Calculated properties

Q: What does r2SCAN meta-GGA give for CaAgTe2 [P1]?
A: The calculated density is 5.67 g/cc, the E_compound − E_competing phases is 23 meV atom⁻¹ and the crystal binding energy relative to isolated atoms is 3.35 eV atom⁻¹.